According to r2SCAN+rVV10, YRhZn(100) surface (Pnma) has a specific surface energy of 1.63 J m⁻².

According to r2SCAN, La3Mg3Ni2Au(21-30) surface (P-62m) (spin polarization neglected) has a specific surface energy of 0.91 J m⁻².

According to r2SCAN+rVV10, Cs2YbI2Br2(110) surface (I4/mmm) has a specific surface energy of 0.32 J m⁻².

According to r2SCAN, CaRh2Ge2(001) surface (I4/mmm) (another cut of the same face) has a specific surface energy of 1.06 J m⁻².

At the r2SCAN+rVV10 level, epsilon-Au3In(100) surface shows a specific surface energy of 1.05 J m⁻².

At the r2SCAN+rVV10 level, LaAlF6(10-10) surface (R-3) shows a specific surface energy of 0.76 J m⁻².

At the r2SCAN level, SrNiSi(101) surface (Pnma) (spin polarization neglected) shows a specific surface energy of 0.64 J m⁻².

According to PBE, L21 ScAg2In(111) surface has a specific surface energy of 1.08 J m⁻².

According to r2SCAN, BaAgSb(10-11) surface (P6_3/mmc) has a specific surface energy of 0.65 J m⁻².

According to PBE, the (001) surface of CsLaRu4P4 (P4/mmm) has a specific surface energy of 0.27 J m⁻².

At the r2SCAN+rVV10 level, the (111) surface of YPd3H (Pm-3m) shows a specific surface energy of 1.14 J m⁻².

According to PBE, PtIn3(100) surface (P4_2/mnm) (remark: perhaps lowered by a distortion) has a specific surface energy of 0.36 J m⁻².